Within ωB97X-D3(BJ), an intermediate species in the vapor-phase ligand exchange of ScBr3 with Ga(CH3)3 producing Sc(CH3)Br2 and Ga(CH3)2Br (spin singlet, original and newly formed bonds coexisting) is found to have a S_rel (298 K, 1 bar, separated reactants as zero) of -177.2 J/(mol K) and a q_Hirshfeld (first reactant fragment) of -0.11 e.
the pre-reaction complex of the gas-phase ligand exchange MoO2I2 + Al(C2H5)3 → MoO2(C2H5)I + Al(C2H5)2I (spin multiplicity 1) was studied in ωB97X-D3(BJ), where its S_rel (298 K, 1 bar, separated reactants as zero) equals -181.3 J/(mol K), its r_O–Al (extra reactant–reactant bond) equals 2.04 Å, its Mayer bond index of the additional O–Al bond joining the two reactants equals 0.33 and its q_Hirshfeld (first reactant fragment) equals 0.25 e.
Within ωB97X-D3(BJ), the reactant complex of the gas-phase abstraction NbF5 + GeH3 → NbF4 + GeH3F (doublet) is found to have a S_rel (298 K, 1 bar, separated reactants as zero) of -131.6 J/(mol K), a r_Nb–Ge (extra reactant–reactant bond) of 3.05 Å, a Mayer bond index of the additional Nb–Ge bond joining the two reactants of 0.43, a q_Hirshfeld (first reactant fragment) of -0.18 e and a net unpaired spin population on the atoms from the first reactant of 0.29.
the reactant complex of the gas-phase reaction Hf(MeCp)2(CH3)2 + SiF(OH)(OSiH3)2 → Hf(OSiF(OSiH3)2)(MeCp)2(CH3) + CH4 (singlet; second reactant: a molecular model of a silanol beside a fluoride; surface modeled: silica) was studied in ωB97X-D3(BJ), where its S_rel (298 K, 1 bar, separated reactants as zero) equals -206.0 J/(mol K) and its q_Hirshfeld (first reactant fragment) equals 0.07 e.
Within ωB97X-D3(BJ), the product adduct in the gas-phase ligand-exchange reaction of TaHCl4 with AlH3 to give TaH2Cl3 and AlH2Cl (spin multiplicity 1) is found to have a S_rel (298 K, 1 bar, separated reactants as zero) of -149.0 J/(mol K), a r_Ta–Al (extra reactant–reactant bond) of 2.74 Å, a Mayer bond index of the additional Ta–Al bond joining the two reactants of 0.49, a r_Ta–H (extra reactant–reactant bond) of 1.87 Å, a Mayer bond index of the additional Ta–H bond joining the two reactants of 0.53 and a q_Hirshfeld (first reactant fragment) of -0.09 e.
Within ωB97X-D3(BJ), the reactant complex of the gas-phase protolysis WH2Cp2 + H2O2 → WH(OOH)Cp2 + H2 (spin multiplicity 1) is found to have a S_rel (298 K, 1 bar, separated reactants as zero) of -136.0 J/(mol K) and a q_Hirshfeld (first reactant fragment) of 0.08 e.
the reactant complex of the gas-phase abstraction Mo(PhMe)2 + H → Mo(cyclo[C(CH2)CHCHCHCHCH])(PhMe) + H2 (spin multiplicity 2) was studied in ωB97X-D3(BJ), where its S_rel (298 K, 1 bar, separated reactants as zero) equals -58.7 J/(mol K), its q_Hirshfeld (first reactant fragment) equals -0.01 e and its net unpaired spin population on the atoms from the first reactant equals 0.03.
the product complex of the gas-phase ligand exchange Mo((CH3)3CN)2(N(CH3)2)2 + AlH3 → MoH((CH3)3CN)2(N(CH3)2) + AlH2(N(CH3)2) (spin multiplicity 1) was studied in ωB97X-D3(BJ), where its S_rel (298 K, 1 bar, separated reactants as zero) equals -201.8 J/(mol K), its r_N–Al (extra reactant–reactant bond) equals 1.93 Å, its Mayer bond index of the additional N–Al bond joining the two reactants equals 0.64 and its q_Hirshfeld (first reactant fragment) equals 0.16 e.
the reactant complex of the gas-phase protolysis Ti(N(CH3)2)3Cp + HCOOH → Ti(N(CH3)2)3(HCOO) + CpH (spin multiplicity 1) was studied in ωB97X-D3(BJ), where its S_rel (298 K, 1 bar, separated reactants as zero) equals -182.8 J/(mol K), its r_N–H (extra reactant–reactant bond) equals 1.57 Å, its Mayer bond index of the additional N–H bond joining the two reactants equals 0.18 and its q_Hirshfeld (first reactant fragment) equals 0.15 e.
the pre-reactive complex for the protonolysis reaction Sn(CH3)3F + HF → Sn(CH3)2F2 + CH4 in the gas phase (spin multiplicity 1) was studied in ωB97X-D3(BJ), where its S_rel (298 K, 1 bar, separated reactants as zero) equals -118.4 J/(mol K) and its q_Hirshfeld (first reactant fragment) equals 0.11 e.
Within ωB97X-D3(BJ), the product complex (PC) for Co(CH2CHCH2)(CO)3 + HI → CoI(CO)3 + CH3CHCH2 (protolysis, gas phase) (spin multiplicity 1) is found to have a S_rel (298 K, 1 bar, separated reactants as zero) of -139.8 J/(mol K), a d(C–I) of the shorter extra bond linking the two reactants of 2.96 Å, a Mayer BO (C-I, shorter additional reactant–reactant bond) of 0.12, a d(C–I) of the longer extra bond linking the two reactants of 2.97 Å, a MBO(C–I) for the longer additional inter-reactant bond of 0.12 and a q_Hirshfeld (first reactant fragment) of 0.18 e.
Within ωB97X-D3(BJ), the pre-reaction complex of the gas-phase ligand exchange SiH2(OCH3)2 + BH3 → SiH3OCH3 + BH2OCH3 (spin multiplicity 1) is found to have a S_rel (298 K, 1 bar, separated reactants as zero) of -152.0 J/(mol K) and a q_Hirshfeld (first reactant fragment) of 0.33 e.
Within ωB97X-D3(BJ), the pre-reaction complex of the gas-phase ligand exchange ZrF4 + SiH(CH3)3 → ZrHF3 + SiF(CH3)3 (spin multiplicity 1) is found to have a S_rel (298 K, 1 bar, separated reactants as zero) of -132.1 J/(mol K) and a q_Hirshfeld (first reactant fragment) of -0.16 e.
Within ωB97X-D3(BJ), the product complex of the gas-phase abstraction Ta(CH3O)5 + O → Ta(CH3O)4(HCHO) + OH (triplet) is found to have a S_rel (298 K, 1 bar, separated reactants as zero) of -124.2 J/(mol K), a r_Ta–O (extra reactant–reactant bond) of 1.94 Å, a Mayer bond index of the additional Ta–O bond joining the two reactants of 1.14, a q_Hirshfeld (first reactant fragment) of 0.36 e and a net unpaired spin population on the atoms from the first reactant of 1.99.
Within ωB97X-D3(BJ), an intermediate species in the vapor-phase ligand exchange of HfI4 with Al(C2H5)3 producing Hf(C2H5)I3 and Al(C2H5)2I (spin singlet, original and newly formed bonds coexisting) is found to have a S_rel (298 K, 1 bar, separated reactants as zero) of -207.9 J/(mol K), a r_Hf–Al (extra reactant–reactant bond) of 2.76 Å, a Mayer bond index of the additional Hf–Al bond joining the two reactants of 0.14, a r_Hf–C (extra reactant–reactant bond) of 2.57 Å, a Mayer bond index of the additional Hf–C bond joining the two reactants of 0.43 and a q_Hirshfeld (first reactant fragment) of -0.08 e.
the reactant complex of the gas-phase protolysis Hf(N(CH3)2)4 + (CH3)3CNH2 → Hf((CH3)3CNH)(N(CH3)2)3 + HN(CH3)2 (singlet) was studied in ωB97X-D3(BJ), where its S_rel (298 K, 1 bar, separated reactants as zero) equals -195.7 J/(mol K) and its q_Hirshfeld (first reactant fragment) equals -0.20 e.
Within ωB97X-D3(BJ), the pre-reaction complex of the gas-phase ligand exchange Pt(CH2CHCH2)2 + Ga(CH3)3 → Pt(CH2CHCH2)(CH3) + Ga(CH2CHCH2)(CH3)2 (spin multiplicity 1) is found to have a S_rel (298 K, 1 bar, separated reactants as zero) of -183.2 J/(mol K), a r_Pt–Ga (extra reactant–reactant bond) of 2.78 Å, a Mayer bond index of the additional Pt–Ga bond joining the two reactants of 0.26 and a q_Hirshfeld (first reactant fragment) of 0.24 e.
Within ωB97X-D3(BJ), the reactant complex of the gas-phase silylation Cu(P(CH3)3)(acac) + Si2H6 → Cu(P(CH3)3)(SiH3) + SiH3OC(CH3)(CHC(CH3)(O)) (singlet; acac: acetylacetonate) is found to have a S_rel (298 K, 1 bar, separated reactants as zero) of -168.4 J/(mol K) and a q_Hirshfeld (first reactant fragment) of 0.12 e.
Within ωB97X-D3(BJ), the pre-reactive complex for the protonolysis reaction Ta(CH3O)Br4 + CH3OH → Ta(CH3O)2Br3 + HBr in the gas phase (spin multiplicity 1) is found to have a S_rel (298 K, 1 bar, separated reactants as zero) of -162.1 J/(mol K) and a q_Hirshfeld (first reactant fragment) of -0.21 e.
the product complex (PC) for HfF3I + HI → HfF2I2 + HF (protolysis, gas phase) (spin multiplicity 1) was studied in ωB97X-D3(BJ), where its S_rel (298 K, 1 bar, separated reactants as zero) equals -125.0 J/(mol K) and its q_Hirshfeld (first reactant fragment) equals -0.07 e.
an intermediate of the gas-phase ligand exchange Sc(N(CH3)2)3 + AlCl3 → Sc(N(CH3)2)2Cl + Al(N(CH3)2)Cl2 (singlet, with both the old and the new bonds) was studied in ωB97X-D3(BJ), where its S_rel (298 K, 1 bar, separated reactants as zero) equals -184.4 J/(mol K) and its q_Hirshfeld (first reactant fragment) equals 0.14 e.
the pre-reactive complex for the protonolysis reaction Al(CH3O)Cl2 + CH3OH → Al(CH3O)2Cl + HCl in the gas phase (spin multiplicity 1) was studied in ωB97X-D3(BJ), where its S_rel (298 K, 1 bar, separated reactants as zero) equals -157.3 J/(mol K) and its q_Hirshfeld (first reactant fragment) equals -0.33 e.
the product adduct in the gas-phase ligand-exchange reaction of TaHF4 with AlH3 to give TaH2F3 and AlH2F (spin multiplicity 1) was studied in ωB97X-D3(BJ), where its S_rel (298 K, 1 bar, separated reactants as zero) equals -142.4 J/(mol K), its r_Ta–Al (extra reactant–reactant bond) equals 2.89 Å, its Mayer bond index of the additional Ta–Al bond joining the two reactants equals 0.24, its r_Ta–H (extra reactant–reactant bond) equals 1.91 Å, its Mayer bond index of the additional Ta–H bond joining the two reactants equals 0.50 and its r_F–Al (extra reactant–reactant bond) equals 1.80 Å.
Within ωB97X-D3(BJ), an intermediate species in the vapor-phase ligand exchange of Nb(CH3)3F2 with Al(CH3)3 producing Nb(CH3)4F and Al(CH3)2F (spin singlet, original and newly formed bonds coexisting) is found to have a S_rel (298 K, 1 bar, separated reactants as zero) of -200.6 J/(mol K) and a q_Hirshfeld (first reactant fragment) of 0.08 e.
Within ωB97X-D3(BJ), the reactant complex (RC) for MoCl5 + CH3C(O)OH → Mo(CH3C(O)O)Cl4 + HCl (protolysis, gas phase) (spin multiplicity 2) is found to have a S_rel (298 K, 1 bar, separated reactants as zero) of -173.0 J/(mol K), a q_Hirshfeld (first reactant fragment) of -0.15 e and a net unpaired spin population on the atoms from the first reactant of 0.98.
Within ωB97X-D3(BJ), the reactant complex of the gas-phase reaction MoO2Br2 + Si(OH)3(Si(OH)3) → MoO2(Si(OH)3)Br + SiBr(OH)3 (singlet; second reactant: a molecular model of an oxygen vacancy, which is an Si-Si bond; surface modeled: silica) is found to have a S_rel (298 K, 1 bar, separated reactants as zero) of -203.0 J/(mol K), a r_Mo–O (extra reactant–reactant bond) of 2.37 Å, a Mayer bond index of the additional Mo–O bond joining the two reactants of 0.24 and a q_Hirshfeld (first reactant fragment) of -0.15 e.
Within ωB97X-D3(BJ), an intermediate of the gas-phase ligand exchange Ir(Me-amd)(CO)2 + Si2H6 → IrH(CO)2 + CH3NC(CH3)N(CH3)SiH2SiH3 (singlet, whose only reacting bonds are the old Ir-N and the new Ir-H; Me-amd: N,N'-dimethylacetamidinate) is found to have a S_rel (298 K, 1 bar, separated reactants as zero) of -174.4 J/(mol K), a r_Ir–Si (extra reactant–reactant bond) of 2.40 Å, a Mayer bond index of the additional Ir–Si bond joining the two reactants of 0.78 and a q_Hirshfeld (first reactant fragment) of 0.22 e.
the reactant complex of the gas-phase protolysis Al(C2H5)2(NH2) + NH3 → Al(C2H5)(NH2)2 + C2H6 (singlet) was studied in ωB97X-D3(BJ), where its S_rel (298 K, 1 bar, separated reactants as zero) equals -128.7 J/(mol K) and its q_Hirshfeld (first reactant fragment) equals -0.29 e.
the reactant complex of the gas-phase protolysis Pt(acac)2 + H2O2 → Pt(acac)(OOH) + Hacac (singlet; Hacac: acetylacetone (enol), acac: acetylacetonate) was studied in ωB97X-D3(BJ), where its S_rel (298 K, 1 bar, separated reactants as zero) equals -144.0 J/(mol K) and its q_Hirshfeld (first reactant fragment) equals 0.15 e.